Calculated properties

| Crystal | Symmetry | Method | γ_surf [J/m²] |
|---|---|---|---|
| Zr4RuPd (110) | P4/mmm | DFT-r2SCAN | 1.8 |